Computed values

CH2CHO adsorbed on the Ir(111) surface by rev-vdW-DF2 → nearest surface Ir distance from adsorbate C 2.17 Å, nearest surface Ir distance from adsorbate O 2.08 Å, maximum C-H bond length within the adsorbate 1.13 Å, length of the C–C bond in the adsorbed state 1.43 Å, intra-adsorbate C–O bond length 1.30 Å